Formula  Space group  System  Method  Remark  Result
alpha-quartz SiO2  P3_221  B on the Si site (B_Si), charge +1, spin 1, about C2 symmetry, nucleus: O with 2 Si at 1.60 to 1.62 Å, 3.49 Å from the atom with the most spin, mean of 2 alike  r²SCAN on HSE06 geometries  a lower, rearranged state exists; HSE06, which gave the structure, may spread the hole too far; in a test radical the isotropic part was over 25% off the all-electron value  Fermi contact hyperfine coupling a_iso of ¹⁷O -3.61 MHz; anisotropic part b of the ¹⁷O hyperfine interaction (A∥ = a_iso + 2b) -3.10 MHz
monoclinic HfO2  P2_1/c  N on the O site neighboring N on the O site (N_O–N_O), charge +2, spin 1, on the O site with 3 Hf at a mean 2.08 Å and the O site with 3 Hf at a mean 2.08 Å, about C1 symmetry, nucleus: O with 4 Hf at 2.15 to 2.25 Å, 2.84 Å from the atom with the most spin  PBEsol on HSE06 geometries  -  Fermi contact hyperfine coupling a_iso of ¹⁷O -2.00 MHz; anisotropic part b of the ¹⁷O hyperfine interaction (A∥ = a_iso + 2b) -1.89 MHz; net spin within the atom's Voronoi cell 0.028 electrons